First-principles data

r2SCAN shifted to the HSE06 gap predicts that Li2NpSnSe4 in P2/m, No. 10 has a zero-frequency electronic refractive index of 3.23, an electronic contribution to the dielectric constant of 10.4, an index of refraction at 589 nm of 2.97, a birefringence in the long-wavelength limit of 0.690, a Δn(589 nm) of 0.123 and an E_onset (direct absorption, α = 1/μm) of 0.65 eV. r2SCAN shifted to the HSE06 gap predicts that BaBOF3 in P21/c, No. 14 has a zero-frequency electronic refractive index of 1.55, an electronic contribution to the dielectric constant of 2.39, an index of refraction at 589 nm of 1.55, a birefringence in the long-wavelength limit of 0.008, a Δn(589 nm) of 0.008 and a Vd of 100. r2SCAN+rVV10 shifted to the HSE06 gap gives K4Ce3PuSe8 in R-3m a zero-frequency electronic refractive index of 2.08, an electronic contribution to the dielectric constant of 4.34, an index of refraction at 589 nm of 2.15, a birefringence in the long-wavelength limit of 0.133, a Δn(589 nm) of 0.162 and an E_onset (direct absorption, α = 1/μm) of 2.69 eV. r2SCAN shifted to the HSE06 gap gives KPuO2 in R-3m, No. 166 a zero-frequency electronic refractive index of 2.19, an electronic contribution to the dielectric constant of 4.79, an index of refraction at 589 nm of 2.78, a birefringence in the long-wavelength limit of 0.395, a Δn(589 nm) of 1.481 and an E_onset (direct absorption, α = 1/μm) of 1.75 eV. r2SCAN shifted to the HSE06 gap predicts that K2Li(NH2)3 in P42/m has a zero-frequency electronic refractive index of 1.58, an electronic contribution to the dielectric constant of 2.50, an index of refraction at 589 nm of 1.61, a birefringence in the long-wavelength limit of 0.016, a Δn(589 nm) of 0.020 and a Vd of 31. r2SCAN shifted to the HSE06 gap + SOC predicts that Rb3NbPoSe3 in R3m has a zero-frequency electronic refractive index of 2.27, an electronic contribution to the dielectric constant of 5.13, an index of refraction at 589 nm of 2.73, a birefringence in the long-wavelength limit of 0.057, a Δn(589 nm) of 0.300 and an E_onset (direct absorption, α = 1/μm) of 2.04 eV. r2SCAN shifted to the HSE06 gap + SOC gives BiMoO4Cl in C2/m a zero-frequency electronic refractive index of 2.13, an electronic contribution to the dielectric constant of 4.52, an index of refraction at 589 nm of 2.21, a birefringence in the long-wavelength limit of 0.144, a Δn(589 nm) of 0.165 and a Vd of 19. r2SCAN shifted to the HSE06 gap gives cesium sulfamate in Pnma, No. 62 a zero-frequency electronic refractive index of 1.56, an electronic contribution to the dielectric constant of 2.43, an index of refraction at 589 nm of 1.57, a birefringence in the long-wavelength limit of 0.022, a Δn(589 nm) of 0.023 and a Vd of 75. r2SCAN shifted to the HSE06 gap predicts that Li2Sr3Si2 in Pbcm, No. 57 has a zero-frequency electronic refractive index of 3.66, an electronic contribution to the dielectric constant of 13.4, an index of refraction at 589 nm of 4.40, a birefringence in the long-wavelength limit of 0.194, a Δn(589 nm) of 1.462 and an E_onset (direct absorption, α = 1/μm) of 1.18 eV. r2SCAN+rVV10 shifted to the HSE06 gap gives Sr2OSe in P21/c a zero-frequency electronic refractive index of 2.04, an electronic contribution to the dielectric constant of 4.17, an index of refraction at 589 nm of 2.11, a birefringence in the long-wavelength limit of 0.009, a Δn(589 nm) of 0.011 and a Vd of 20. r2SCAN shifted to the HSE06 gap predicts that NaIrTl2H6 in P-3m1, No. 164 has a zero-frequency electronic refractive index of 2.30, an electronic contribution to the dielectric constant of 5.28, an index of refraction at 589 nm of 2.44, a birefringence in the long-wavelength limit of 0.162, a Δn(589 nm) of 0.178 and a Vd of 12. r2SCAN shifted to the HSE06 gap gives Na3LiAg4Cl8 in R-3m, No. 166 a zero-frequency electronic refractive index of 1.80, an electronic contribution to the dielectric constant of 3.25, an index of refraction at 589 nm of 1.83, a birefringence in the long-wavelength limit of 0.002, a Δn(589 nm) of 0.002 and a Vd of 39. r2SCAN shifted to the HSE06 gap gives NdCuOTe in P4/nmm, No. 129 a zero-frequency electronic refractive index of 2.76, an electronic contribution to the dielectric constant of 7.64, an index of refraction at 589 nm of 3.01, a birefringence in the long-wavelength limit of 0.069, a Δn(589 nm) of 0.102 and an E_onset (direct absorption, α = 1/μm) of 2.83 eV. r2SCAN shifted to the HSE06 gap predicts that Zn5Al2S8 in I-4m2, No. 119 has a zero-frequency electronic refractive index of 2.25, an electronic contribution to the dielectric constant of 5.07, an index of refraction at 589 nm of 2.33, a birefringence in the long-wavelength limit of 0.003, a Δn(589 nm) of 0.003 and a Vd of 22. r2SCAN+rVV10 shifted to the HSE06 gap gives C10H10Cl4N6Zn in Cmc21, No. 36 a zero-frequency electronic refractive index of 1.72, an electronic contribution to the dielectric constant of 2.97, an index of refraction at 589 nm of 1.76, a birefringence in the long-wavelength limit of 0.249, a Δn(589 nm) of 0.280 and a Vd of 27. r2SCAN shifted to the HSE06 gap predicts that KHgScF6 in P-31c has a zero-frequency electronic refractive index of 1.48, an electronic contribution to the dielectric constant of 2.19, an index of refraction at 589 nm of 1.49, a birefringence in the long-wavelength limit of 0.044, a Δn(589 nm) of 0.047 and a Vd of 57. r2SCAN shifted to the HSE06 gap gives Li4PbTiO6 in C2, No. 5 a zero-frequency electronic refractive index of 2.08, an electronic contribution to the dielectric constant of 4.31, an index of refraction at 589 nm of 2.15, a birefringence in the long-wavelength limit of 0.130, a Δn(589 nm) of 0.155 and a Vd of 19. r2SCAN+rVV10 shifted to the HSE06 gap gives GdBiOSe2 in P4/nmm a zero-frequency electronic refractive index of 3.84, an electronic contribution to the dielectric constant of 14.8, an index of refraction at 589 nm of 3.76, a birefringence in the long-wavelength limit of 1.245, a Δn(589 nm) of 0.717 and an E_onset (direct absorption, α = 1/μm) of 1.02 eV. r2SCAN shifted to the HSE06 gap gives InTiNbO6 in P-31c, No. 163 a zero-frequency electronic refractive index of 2.23, an electronic contribution to the dielectric constant of 4.96, an index of refraction at 589 nm of 2.30, a birefringence in the long-wavelength limit of 0.162, a Δn(589 nm) of 0.177 and a Vd of 23. r2SCAN shifted to the HSE06 gap gives Rb3EuSb2O6 in P-3m1, No. 164 a zero-frequency electronic refractive index of 1.84, an electronic contribution to the dielectric constant of 3.37, an index of refraction at 589 nm of 1.93, a birefringence in the long-wavelength limit of 0.090, a Δn(589 nm) of 0.138 and an E_onset (direct absorption, α = 1/μm) of 2.79 eV. r2SCAN+U shifted to the HSE06 gap gives InVF6 in P-31c, No. 163 a zero-frequency electronic refractive index of 1.52, an electronic contribution to the dielectric constant of 2.30, an index of refraction at 589 nm of 1.53, a birefringence in the long-wavelength limit of 0.008, a Δn(589 nm) of 0.008 and a Vd of 65. r2SCAN+U shifted to the HSE06 gap predicts that Rb2LiFeF6 in Fm-3m has a zero-frequency electronic refractive index of 1.52, an electronic contribution to the dielectric constant of 2.30, an index of refraction at 589 nm of 1.53, a Vd of 60, an E_onset (direct absorption, α = 1/μm) of 6.07 eV and a calculated absorption onset energy minus bandgap of 0.92 eV. r2SCAN+rVV10 shifted to the HSE06 gap predicts that C16H28MnN10O10 in P-1, No. 2 has a zero-frequency electronic refractive index of 1.61, an electronic contribution to the dielectric constant of 2.60, an index of refraction at 589 nm of 1.63, a birefringence in the long-wavelength limit of 0.128, a Δn(589 nm) of 0.136 and a Vd of 51. r2SCAN+U+rVV10 shifted to the HSE06 gap gives PbMnI4 in C2/m, No. 12 a zero-frequency electronic refractive index of 2.34, an electronic contribution to the dielectric constant of 5.49, an index of refraction at 589 nm of 2.49, a birefringence in the long-wavelength limit of 0.140, a Δn(589 nm) of 0.183 and a Vd of 12.